First-principles data

r²SCAN+SOC gives a nanosheet of NbSeTe (R3m) (3 ML) an electronic DOS in a window of about ±0.2 eV centered on the Fermi energy of 0.954 states/eV per atom.

TM gives Al3CuPd2(110) surface (P4/mmm) (8.6 Å thick layer) an electronic DOS in a window of about ±0.2 eV centered on the Fermi energy of 0.324 states/eV per atom.

HSE06 predicts that Zr3Fe2Si4(010) surface (C2/m) (5.8 Å thick layer) (remark: doubtful: it includes the strain energy of another functional's geometry) has a surface energy σ of 1.44 J/m^2.

r2SCAN gives Zn4O3S(100) surface (I-42m) (11.9 Å thick layer) a computed bandgap of 0.51 eV.